| Crystal | Symmetry | System | Theory | Result |
|---|---|---|---|---|
| Ba₄Sr₂Ca₃ (100) | C2/m | film thickness 9.4 Å | r²SCAN | mean distance to the nearest neighbour 4.079 Å; distance between the film's outermost nuclei 8.450 Å; shortest distance between two atoms 4.008 Å |
| MoNiSi (100) | Pnma | film thickness 8.9 Å | r²SCAN | mean distance to the nearest neighbour 2.340 Å; distance between the film's outermost nuclei 8.579 Å; shortest distance between two atoms 2.192 Å |
| YbHg₂ (101̄1) | P6/mmm | film thickness 10.6 Å | r²SCAN | mean distance to the nearest neighbour 2.977 Å; distance between the film's outermost nuclei 8.885 Å; shortest distance between two atoms 2.834 Å |
| Pb₂CdSnTe₄ (112̄0) | R3m | film thickness 8.9 Å | HSE06 | mean distance to the nearest neighbour 2.949 Å; distance between the film's outermost nuclei 7.558 Å; shortest distance between two atoms 2.832 Å |
| Ca4AgCuN2 | Amm2 | (110) surface, 4.3 Å film | r²SCAN | mean distance to the nearest neighbour 2.315 Å; distance between the film's outermost nuclei 3.325 Å; shortest distance between two atoms 1.768 Å |
| Pd₂P (111) | Fm3̄m | film thickness 16.3 Å | r²SCAN | mean distance to the nearest neighbour 2.434 Å; distance between the film's outermost nuclei 14.33 Å; shortest distance between two atoms 2.398 Å |
| Hg₃SSe₂ (010) | Cc | film thickness 6.4 Å | r²SCAN | mean distance to the nearest neighbour 2.544 Å; distance between the film's outermost nuclei 4.790 Å; shortest distance between two atoms 2.491 Å |
| Au₈InSn₂ (100) | C2/m | film thickness 7.4 Å | PBEsol | mean distance to the nearest neighbour 2.793 Å; distance between the film's outermost nuclei 6.266 Å; shortest distance between two atoms 2.701 Å |
| NbMo₂S₅Se | Cm | 2D slab, 1-layer | r²SCAN+D3(BJ) | mean distance to the nearest neighbour 2.422 Å; height between the outermost atoms 3.266 Å; lattice constant a 3.265 Å; lattice constant b 16.95 Å |
| MnFe₂CoNi₂ (110) | P4/mmm | film thickness 6.9 Å | PBEsol | mean distance to the nearest neighbour 2.438 Å; distance between the film's outermost nuclei 6.000 Å; shortest distance between two atoms 2.402 Å |
| SnSi₃CGe₃ (112̄0) | R3m | film thickness 5.7 Å | r²SCAN | mean distance to the nearest neighbour 2.231 Å; distance between the film's outermost nuclei 4.744 Å; shortest distance between two atoms 1.777 Å |
| LaAuSn (110) | F4̄3m | film thickness 4.9 Å | r²SCAN | mean distance to the nearest neighbour 2.855 Å; distance between the film's outermost nuclei 2.386 Å; shortest distance between two atoms 2.822 Å |